According to DFT-PBEsol, SnHfGeSiO8 in No. 44 has a mixing enthalpy with respect to Imm2 SnGe2SiO8 and Imm2 SnHf2SiO8 of 18.61 meV/atom.
According to DFT-r2SCAN, a Ca substitutional on Sr in Sr2NiTeO6 in No. 87 (1 in every 10 substituted) (remark: not the ground state) has a total spin moment m_s of the cell of 10 μB and a maximum atom-resolved spin moment of 1.667 μB.
According to r2SCAN+D3(BJ), a 2D sheet of MoSSe in No. 8 (2-layer) has an electron effective mass of 0.51 m0.
At the DFT-PBEsol level, a neutral missing Ba atom in BaPdF4 in No. 140 (24-atom simulation cell, with respect to the elemental phases) (remark: doubtful: it includes the strain energy of another functional's geometry) shows a formation enthalpy of 9.57 eV.
At the rSCAN level, GeBi2Te4 in R3m (remark: doubtful) shows an electron effective mass of 0.26 m0.
According to HSE06@PBE, the (010) surface of CaMgC4 in Cm (3.7 Å film) has a calculated smallest valence-to-conduction band gap at the same k-point of 4.773 eV.
According to DFT-PBEsol, a (001) thin film of Cu2S (slab thickness of about 8 Å) has an a-axis lattice constant of 5.707 Å, a cell parameter along the b axis of 5.707 Å, an average nearest-neighbour interatomic distance of 2.202 Å and a vertical height h between the lowest and highest atoms of 6.422 Å.
At the rVV10 level, Bi4S3Se3 in Pm shows an a-axis lattice constant of 11.48 Å, a cell parameter along the b axis of 4.134 Å, a cell parameter along the c axis of 11.71 Å, a theoretical density of 6.987 g/cm3, an average nearest-neighbour interatomic distance of 2.774 Å and a ∠(a, c) of the conventional cell of 90.13 deg.
According to DFT-PBE, a sheet of CrAlO2Cl2 in Pmm2 (2 layers) (remark: doubtful) has an electron affinity χ of 4.91 eV.
According to DFT-PBEsol, the B1 ZrN (110) surface (9.6-Å-thick slab) has a density of states within about 0.2 eV of the Fermi energy of 0.348 states/eV per atom.
According to vdW-DF-cx, a 2D sheet of HfSSe in No. 156 (2-layer) has a calculated E_g of 0.57 eV.
According to WC, the (11-20) surface of V2CP MAX phase in P63/mmc (6.1 Å film) has a density of states within about 0.2 eV of the Fermi energy of 0.824 states/eV per atom.
At the MACE-MPA-0 (machine-learned potential) level, MgZnCdHgSe4 in Pm shows a G_Hill of 16.07 GPa, a Young's modulus (Voigt–Reuss–Hill average) of 42.95 GPa, a highest Γ-point phonon frequency of the simulation cell of 266.0 cm^-1, a mixing enthalpy with respect to Pmm2 MgCd2HgSe4 and Pmm2 MgZn2HgSe4 of 2.764 meV/atom, a ν_VRH of 0.336 and a longitudinal wave velocity of the polycrystalline aggregate of 3.489 km/s.
According to MACE-MPA-0+D3(BJ) (machine-learned potential), a 2D sheet of WSeTe in No. 160 (1L nanosheet) has a formation energy per atom of -0.20 eV atom⁻¹.
According to optB88-vdW, a Ca substitutional on Sr in SrAl4 in No. 139 (1 in every 5 substituted) has a density of states within about 0.4 eV of the Fermi energy of 0.286 states/eV per atom.
At the HSE06@PBE level, the NbNO (110) surface in No. 109 (4.2-Å-thick slab) shows a valence band maximum below the vacuum level of 6.46 eV.
At the PBE+D3(BJ) level, BiSbSeTe2 in P2/m shows a formation energy per atom of -0.24 eV atom⁻¹.
At the DFT-PBEsol level, the Ti2CoCu (010) surface in No. 11 (4.5-Å-thick slab) shows a calculated E_g of 0.00 eV.
At the AM05 level, the (001) surface of MnP-type PtGe in Pnma (12.1 Å film) (remark: doubtful: it includes the strain energy of another functional's geometry) shows a surface energy γ of 1.46 J m⁻².
At the DFT-PBEsol level, a neutral In vacancy (next to 10 In and 2 Sn) in In5Sn in R32 (under +2% of biaxial strain in the (0001) plane, 24-atom cell) shows a density of states within about 0.4 eV of the Fermi energy of 0.516 states/eV per atom.
According to optB88-vdW, the Pb6SeS5 (010) surface in No. 12 (12.8-Å-thick slab) has a calculated E_g of 1.14 eV.
According to DFT (LDA), a neutral Nb-on-Hf antisite defect in HfTaNb2N4 in No. 25 (32-atom simulation cell, with respect to the elemental phases) (remark: doubtful) has a formation enthalpy of 1.21 eV.
According to DFT-PBE, the (11-20) surface of CaHfO2F2 in R3m (3.7 Å film) has a valence band maximum below the vacuum level of 5.80 eV.
When GaN (F-43m) is measured, a = 4.54 Å (zincblende, transmission electron microscopy) and the density is 6.095 g/cm³ (zincblende). According to DFT-PBEsol, zinc-blende GaN in F-43m has an a-axis lattice constant of 4.496 Å, a theoretical density of 6.117 g/cm3, an average nearest-neighbour interatomic distance of 1.947 Å and a mean separation ⟨d⟩ between gallium and its 4 closest neighbors of 1.947 Å.
According to DFT-PBE, Sc2AlN3 in No. 11 has a calculated maximum gap around the Fermi energy of 0.383 eV and a calculated occupied-unoccupied gap of 0.383 eV.
At the PBE+D3(BJ) level, HfSTe in No. 156 shows a formation energy per atom of -1.25 eV atom⁻¹.
According to r2SCAN+D3(BJ)-ATM, the rocksalt ScN (001) surface (11.3-Å-thick slab) has an electron affinity χ of 3.29 eV.
According to DFT (LDA), the CdZnSe2 (010) surface in No. 8 (4.1-Å-thick slab) (remark: doubtful: it includes the strain energy of another functional's geometry) has a surface energy γ of 0.45 J m⁻².
According to PW91, the (100) surface of RuB2 in Pmmn (5.7 Å film) has a density of states within about 0.2 eV of the Fermi energy of 0.358 states/eV per atom.
At the DFT-PBE level, Zn3CdO4 in No. 221 shows an average volume per atom of 11.2 A^3/atom.
At the r2SCAN+rVV10+SOC level, the (111) surface of fluorite-type SrCl2 in Fm-3m (16.0 Å film) shows an electron affinity χ of 1.70 eV.
Experimentally, AlP (F-43m) has a smallest direct gap of 3.6 eV (cubic, 4.2 K, at Γ point). According to HSE06@PBE, zincblende AlP has a calculated smallest valence-to-conduction band gap at the same k-point of 3.972 eV.